Calculated properties

- beta-Si3N4 in #176, Ti–H complex (Ti_Si–H_i), charge -2, spin 1/2, about Cs symmetry, nucleus: N with 2 Si at 1.67 Å and 1 Ti at 1.93 Å, 1.93 Å from the atom with the most spin: PBEsol on HSE06 geometries ¹⁴N isotropic hyperfine coupling constant -3.14 MHz, ¹⁴N anisotropic hyperfine constant b (A∥ = a + 2b) -0.35 MHz, ¹⁴N nuclear quadrupole coupling constant 1.35 MHz, Voronoi atomic spin population ρ 0.003 electrons
- wurtzite GaN in #186, B–vacancy complex (BGa–VGa), charge -2, spin 1/2, about C1 symmetry, nucleus: N with 1 B at 1.60 Å and 2 Ga at 1.99 to 2.00 Å, with the most spin: DD-PBE0 on HSE06 geometries ¹⁴N isotropic hyperfine coupling constant 34.1 MHz, ¹⁴N anisotropic hyperfine constant b (A∥ = a + 2b) 38.8 MHz, ¹⁴N nuclear quadrupole coupling constant 3.54 MHz, Voronoi atomic spin population ρ 0.826 electrons